DFT results

a-Ga-Zn-O (cation ratio Ga:Zn = 1:5), O atom (neighbours Ga at 1.80 Å (which has 4 O), Ga at 1.83 Å (4 O), Zn at 2.14 Å (3 O); 3.13 Å from the defect) at interstitial H (charge -1; as H on metal; nearest metals Zn at 1.6 Å, Zn at 1.8 Å, Zn at 3.1 Å, Zn at 3.2 Å and Ga at 3.3 Å) by LAK on r2SCAN geometries (remark: such values missed their lab check; a learned potential made the glass; usually not the lowest form at this charge) -> ¹⁷O quadrupolar coupling constant C_Q -4.33 MHz, EFG asymmetry parameter η 0.72
a-In-Zn-O (cation ratio In:Zn = 1:3), O atom (bonded to 1 In and 3 Zn; 3.17 Å from the defect) at an O vacancy holding one H (charge -1; as H on metal; the missing O was bonded to 2 In and 2 Zn; nearest metals Zn at 1.9 Å, In at 1.9 Å, Zn at 2.1 Å, In at 2.4 Å and Zn at 2.7 Å) by HSE06 on r2SCAN geometries (remark: such values missed their lab check; a learned potential made the glass; it may ionize in a larger cell; metals trap two of the electrons, and in HSE06 such forms are almost never as stable as charge +1) -> ¹⁷O quadrupolar coupling constant C_Q 1.33 MHz
amorphous multicomponent oxide with In, Ga and Zn cations in a mole ratio of 1:1:2, O atom (neighbours Ga at 1.86 Å (which has 4 O), Zn at 2.07 Å (4 O), Zn at 2.19 Å (4 O), In at 2.20 Å (5 O); 2.89 Å from the defect) at an O vacancy (charge 0; the missing O was bonded to 1 In, 1 Ga and 2 Zn; nearest metals Zn at 1.8 Å, In at 1.9 Å, Zn at 1.9 Å, Ga at 2.5 Å and Zn at 3.4 Å) by LAK on r2SCAN geometries (remark: such values missed their lab check; a learned potential made the glass) -> ¹⁷O quadrupolar coupling constant C_Q -2.64 MHz, EFG asymmetry parameter η 0.47
non-crystalline Ga₂O₃, O atom (bonded to 3 Ga; 3.21 Å from the defect) at an O vacancy with one H 3.0 Å away (charge -1; as H on metal; the missing O was bonded to 3 Ga; the metals nearest to the vacant site are Ga at 1.0 Å, Ga at 1.8 Å, Ga at 2.5 Å, Ga at 3.0 Å and Ga at 3.2 Å) by LAK on r2SCAN geometries (remark: such values missed their lab check; a learned potential made the glass; metals trap two of the electrons; includes a lasting rearrangement of the glass) -> ¹⁷O quadrupolar coupling constant C_Q 6.54 MHz
amorphous Ga-Zn oxide (Ga:Zn = 1:2), O atom (bonded to 1 Ga and 2 Zn; 2.72 Å from the defect) at interstitial H (charge +1; as a hydroxyl; nearest metals Ga at 2.3 Å, Zn at 2.4 Å, Ga at 2.4 Å, Ga at 2.6 Å and Zn at 2.7 Å) by HSE06 on r2SCAN geometries (remark: such values missed their lab check; a learned potential made the glass) -> ¹⁷O quadrupolar coupling constant C_Q 3.44 MHz
a-Ga-Zn-O (cation ratio Ga:Zn = 1:1), O atom (bonded to 3 Ga and 1 Zn at 1.83 to 2.21 Å), non-defective cell, melt-quench realization 3 by HSE06 on r2SCAN geometries (remark: such values missed their lab check; a learned potential made the glass; the sign means little, as η is near 1) -> ¹⁷O quadrupolar coupling constant C_Q -3.12 MHz
amorphous multicomponent oxide with In, Ga and Zn cations in a mole ratio of 1:4:1, O atom (bonded to 1 In and 2 Ga; 2.44 Å from the defect) at interstitial H (charge -1; as a hydroxyl; nearest metals Ga at 2.3 Å, Ga at 2.5 Å, Ga at 2.5 Å, Ga at 2.6 Å and Ga at 2.7 Å) by DFT (r2SCAN) (remark: such values missed their lab check; a learned potential made the glass; it may ionize in a larger cell; metals trap two of the electrons, and in HSE06 such forms are almost never as stable as charge +1) -> ¹⁷O quadrupolar coupling constant C_Q 5.05 MHz, EFG asymmetry parameter η 0.44
a-Ga-Zn-O (cation ratio Ga:Zn = 2:1), O atom (bonded to 2 Ga and 1 Zn; 3.89 Å from the defect) at interstitial H (charge -1; as H on metal; nearest metals Ga at 1.6 Å, Zn at 1.8 Å, Ga at 2.9 Å, Ga at 3.2 Å and Zn at 3.2 Å) by DFT (r2SCAN) (remark: such values missed their lab check; a learned potential made the glass; usually not the lowest form at this charge) -> ¹⁷O quadrupolar coupling constant C_Q 4.69 MHz, EFG asymmetry parameter η 0.66
amorphous multicomponent oxide with In, Ga and Zn cations in a mole ratio of 1:2:1, O atom (bonded to 1 In and 2 Ga; 3.29 Å from the defect) at interstitial H (charge +1; as a hydroxyl; nearest metals Ga at 2.5 Å, Zn at 2.5 Å, Zn at 2.6 Å, In at 2.8 Å and Ga at 3.0 Å) by LAK on r2SCAN geometries (remark: such values missed their lab check; a learned potential made the glass) -> ¹⁷O quadrupolar coupling constant C_Q 5.24 MHz
amorphous InGaZnO4 of low density (5.24 g/cm³), O atom (bonded to 1 In, 1 Ga and 1 Zn; 3.22 Å from the defect) at an O vacancy with one H 2.6 Å away (charge -1; as H on metal; the missing O was bonded to 2 In and 2 Zn; the metals nearest to the vacant site are In at 1.6 Å, In at 2.0 Å, Zn at 2.2 Å, Zn at 2.3 Å and Ga at 3.4 Å) by LAK on r2SCAN geometries (remark: such values missed their lab check; a learned potential made the glass; metals trap two of the electrons, and in HSE06 such forms are almost never as stable as charge +1) -> ¹⁷O quadrupolar coupling constant C_Q 4.54 MHz
amorphous multicomponent oxide with In, Ga and Zn cations in a mole ratio of 3:2:1, O atom (bonded to 1 In and 2 Ga; 3.05 Å from the defect) at an O vacancy (charge +2; the missing O was bonded to 2 In, 1 Ga and 1 Zn; nearest metals In at 2.5 Å, Zn at 2.5 Å, In at 2.6 Å, Ga at 3.1 Å and Ga at 3.1 Å) by LAK on r2SCAN geometries (remark: such values missed their lab check; a learned potential made the glass) -> ¹⁷O quadrupolar coupling constant C_Q 4.83 MHz
amorphous multicomponent oxide with In, Ga and Zn cations in a mole ratio of 3:1:1, O atom (bonded to 3 In and 1 Ga; 2.51 Å from the defect) at interstitial H (charge -1; as a hydroxyl; nearest metals Ga at 2.4 Å, Ga at 2.4 Å, In at 3.0 Å, In at 3.0 Å and Zn at 3.3 Å) by LAK on r2SCAN geometries (remark: such values missed their lab check; a learned potential made the glass; metals trap two of the electrons, and in HSE06 such forms are almost never as stable as charge +1; includes a lasting rearrangement of the glass) -> ¹⁷O quadrupolar coupling constant C_Q -2.64 MHz
amorphous multicomponent oxide with In, Ga and Zn cations in a mole ratio of 10:1:1, O atom (bonded to 2 In, 1 Ga and 1 Zn; 3.87 Å from the defect) at interstitial H (charge -1; as a hydroxyl; nearest metals In at 2.4 Å, In at 2.7 Å, In at 2.8 Å, Ga at 2.9 Å and In at 3.4 Å) by HSE06 on r2SCAN geometries (remark: such values missed their lab check; a learned potential made the glass; the structure isn't a minimum in HSE06; it may ionize in a larger cell; metals trap two of the electrons, and in HSE06 such forms are almost never as stable as charge +1; includes a lasting rearrangement of the glass) -> ¹⁷O quadrupolar coupling constant C_Q -1.70 MHz
amorphous In-Zn oxide (In:Zn = 2:1), O atom (bonded to 3 In and 1 Zn at 2.04 to 2.21 Å), defect-free, quenched sample 8 by HSE06 on r2SCAN geometries (remark: such values missed their lab check; a learned potential made the glass) -> ¹⁷O quadrupolar coupling constant C_Q -2.53 MHz
a-Ga-Zn-O (cation ratio Ga:Zn = 5:1), O atom (bonded to 2 Ga and 1 Zn; 2.10 Å from the defect) at an O vacancy holding two H (charge +2; as one H on metal and a hydroxyl; the missing O was bonded to 2 Ga and 1 Zn; nearest metals Ga at 1.8 Å, Ga at 2.1 Å, Zn at 2.5 Å, Ga at 2.9 Å and Ga at 3.1 Å) by DFT (r2SCAN) (remark: such values missed their lab check; a learned potential made the glass) -> ¹⁷O quadrupolar coupling constant C_Q -4.70 MHz, EFG asymmetry parameter η 0.43
amorphous In-Zn oxide (In:Zn = 1:5), O atom (bonded to 1 In and 3 Zn; 3.20 Å from the defect) at interstitial H (charge -1; as a hydroxyl; nearest metals Zn at 2.4 Å, Zn at 2.4 Å, Zn at 2.4 Å, Zn at 2.6 Å and Zn at 2.7 Å) by DFT (r2SCAN) (remark: such values missed their lab check; a learned potential made the glass; metals trap two of the electrons, and in HSE06 such forms are almost never as stable as charge +1; includes a lasting rearrangement of the glass) -> ¹⁷O quadrupolar coupling constant C_Q 1.78 MHz, EFG asymmetry parameter η 0.53
a-In-Zn-O (cation ratio In:Zn = 5:1), O atom (bonded to 4 In; 2.89 Å from the defect) at an O vacancy (charge +2; the missing O was bonded to 3 In; nearest metals In at 2.2 Å, In at 2.4 Å, In at 2.7 Å, Zn at 2.9 Å and In at 3.4 Å) by HSE06 on r2SCAN geometries (remark: such values missed their lab check; a learned potential made the glass) -> ¹⁷O quadrupolar coupling constant C_Q 3.07 MHz
a-In-Ga-O (cation ratio In:Ga = 1:5), O atom (bonded to 3 Ga; to 4 Ga without the defect; 3.06 Å from the defect) at an O vacancy (charge 0; the missing O was bonded to 1 In and 2 Ga; nearest metals Ga at 1.6 Å, Ga at 2.1 Å, In at 2.2 Å, Ga at 3.0 Å and Ga at 3.3 Å) by DFT (r2SCAN) (remark: such values missed their lab check; a learned potential made the glass) -> ¹⁷O quadrupolar coupling constant C_Q 2.88 MHz, EFG asymmetry parameter η 0.58
a-In-Ga-O (cation ratio In:Ga = 2:1), O atom (bonded to 2 In and 1 Ga; 3.65 Å from the defect) at an O vacancy (charge 0; the missing O was bonded to 2 In and 1 Ga; nearest metals In at 1.9 Å, In at 2.1 Å, Ga at 2.2 Å, In at 3.6 Å and In at 3.6 Å) by HSE06 on r2SCAN geometries (remark: such values missed their lab check; a learned potential made the glass; it may ionize in a larger cell) -> ¹⁷O quadrupolar coupling constant C_Q 4.62 MHz
amorphous multicomponent oxide with In, Ga and Zn cations in a mole ratio of 2:1:1, O atom (bonded to 2 Ga and 2 Zn; 3.63 Å from the defect) at interstitial H (charge +1; as a hydroxyl; nearest metals Ga at 2.4 Å, Ga at 2.6 Å, Ga at 2.8 Å, In at 3.1 Å and Zn at 3.1 Å) by DFT (r2SCAN) (remark: such values missed their lab check; a learned potential made the glass) -> ¹⁷O quadrupolar coupling constant C_Q -3.15 MHz, EFG asymmetry parameter η 0.59
a-In-Ga-O (cation ratio In:Ga = 1:1), O atom (bonded to 2 In and 1 Ga; 3.92 Å from the defect) at interstitial H (charge +1; as a hydroxyl; nearest metals In at 2.5 Å, Ga at 2.7 Å, In at 2.7 Å, In at 2.8 Å and Ga at 2.9 Å) by HSE06 on r2SCAN geometries (remark: such values missed their lab check; a learned potential made the glass) -> ¹⁷O quadrupolar coupling constant C_Q 5.30 MHz
amorphous multicomponent oxide with In, Ga and Zn cations in a mole ratio of 3:1:2, O atom (bonded to 3 In and 1 Zn; 3.53 Å from the defect) at an O vacancy holding one H (charge +1; as H on metal; the missing O was bonded to 3 In and 1 Ga; nearest metals Ga at 1.9 Å, In at 2.2 Å, In at 2.3 Å, In at 2.7 Å and Zn at 3.0 Å) by HSE06 on r2SCAN geometries (remark: such values missed their lab check; a learned potential made the glass) -> ¹⁷O quadrupolar coupling constant C_Q -3.41 MHz
a-In-Ga-O (cation ratio In:Ga = 1:2), O atom (bonded to 4 In at 2.13 to 2.38 Å), non-defective cell, melt-quench realization 4 by DFT (r2SCAN) (remark: such values missed their lab check; a learned potential made the glass) -> ¹⁷O quadrupolar coupling constant C_Q 2.91 MHz, EFG asymmetry parameter η 0.83
amorphous multicomponent oxide with In, Ga and Zn cations in a mole ratio of 2:3:1, O atom (bonded to 1 In and 2 Ga; 2.94 Å from the defect) at an O vacancy holding one H (charge -1; as H on metal; the missing O was bonded to 3 In; nearest metals In at 1.8 Å, In at 2.3 Å, In at 2.5 Å, Zn at 2.9 Å and Ga at 3.0 Å) by LAK on r2SCAN geometries (remark: such values missed their lab check; a learned potential made the glass; metals trap two of the electrons, and in HSE06 such forms are almost never as stable as charge +1) -> ¹⁷O quadrupolar coupling constant C_Q 5.62 MHz